Q: What does PBEsol give for the band of the rock of CH3 bonded to N (mixed with the antisymmetric deformation of CH3 bonded to N; Si-N stretch of N bonded to two C and Si; the highest in wavenumber of 4 such; one mode per cell) at the reacting site after the step O-SiMe3* + SiH(NMe2)3 → O-SiH(NMe2)2* + SiMe3(NMe2) (earlier: SiMe3(NMe2) binds at O-H and loses NMe2 as HNMe2) on α-cristobalite SiO2(101) surface with 4.9 single silanol groups per nm² (cell area 1.6 nm²) (remark: not checked against measurements; the product may have lower forms; rough, from few k-points)?
A: The infrared intensity per cell, sum of the two in-plane polarizations is 69 km/mol.